DFT results

Crystal	Symmetry	Case	Method	Result
KSrTi2O6	P4/mmm, #123	-	DFT (PBEsol)	lowest zone-centre optic mode frequency (negative when imaginary) 52.78 cm^-1; phonon-limited basal-plane resistivity at room temperature 55.93 uOhm cm; c-axis ρe-ph at room temperature 52.96 uOhm cm; electron-phonon coupling strength λ 0.230; electronic mean free path at room temperature 4.277 nm
Pb2CdI6	P-31m, #162	-	HSE06+D3	V/N 42.1 Å³ per atom
ε-InSe	-	+1.5% [11-20] uniaxial strain	r2SCAN+D3(BJ)	energy difference ΔE with respect to the unstrained lattice 1.211 meV per atom; longitudinal stress in uniaxial tension (+) or compression (−) 0.851 GPa
RhCu2Al4	Cmmm	-	DFT (r2SCAN)	crystallographic density Dx 5.627 g/cm^3; mean NN distance 2.528 Å; a-axis length 6.081 Å; length of lattice vector b 8.094 Å; unit-cell parameter c 4.052 Å; Rh-site bond length averaged over the 12 nearest neighbours 2.650 Å